r2SCAN meta-GGA gives Au₂Zn₃ (100) in Fdd2 (film 9.2 angstroms in thickness) a D(E) averaged from about 0.2 eV below to about 0.2 eV above EF of 0.299 states/eV per atom.